Within r²SCAN, Al2O3 [R-3c] (corundum-type structure, in shear on (0001) along [1-100], other stresses relaxed) is found to have a length of the most stretched Al–O bond at 0% shear strain of 1.967 Å, a length of the most stretched Al–O bond at 1.4% shear strain of 1.984 Å, a length of the most stretched Al–O bond at 3.5% shear strain of 2.010 Å, a length of the most stretched Al–O bond at 7% shear strain of 2.061 Å, a length of the most stretched Al–O bond at 10.5% shear strain of 2.125 Å and a length of the most stretched Al–O bond at 14% shear strain of 2.207 Å.